{"formula": "NaSr2LaSe4 (sodium strontium lanthanum selenide)", "sg": "P2/m, no. 10", "case": "-1% biaxial strain in the (001) plane", "xc": "DFT-r2SCAN", "energy relative to the unstrained structure [meV/atom]": 1.445, "mean in-plane stress σ_∥ (positive = tensile) [GPa]": -0.797}
{"formula": "Ag2F5OSb", "sg": "Imm2, no. 44", "xc": "SevenNet-l3i5 (machine-learned potential)", "mean atomic volume [Å3/atom]": 19.9}